First-principles data

DFT (PBEsol) predicts that Tl2HfCl4Br2 (C2/m) has an E_f of -1.47 eV/atom.
PET-OMat-S (machine-learned potential) gives AgScTe2 (I-42d) a bulk modulus B of 35 GPa.